DFT results

Calculations on BaSrTe2 in R-3m (+3% uniaxial strain along [11-20]) with SG4 yield a calculated E_g^dir of 1.903 eV. Calculations on FrLiZnTeSe in C2221 with PET-MAD-S 1.6+D3(BJ) (machine-learned potential) yield a V/N of 29.3 Å³ per atom. Calculations on orthorhombic Pd2Nb in Immm with HSE06 yield a DOS near E_F (about ±0.2 eV) of 0.482 states/eV per atom and a mean carrier speed at the Fermi energy of 6.770 10⁵ m/s. With r²SCAN, we obtain for Ti4RuCu in P4/mmm a DOS near E_F (about ±0.2 eV) of 0.741 states/eV per atom, a Drude ħω_p (rms average over x, y and z) of 3.836 eV, an intraband plasma energy for polarisation parallel to the basal plane of 4.353 eV, an unscreened plasma frequency along c of 2.500 eV, a product of resistivity and electron mean free path, averaged over directions of 13.16 10⁻¹⁶ Ω m² and a ρ_0λ within the basal plane of 10.21 10⁻¹⁶ Ω m².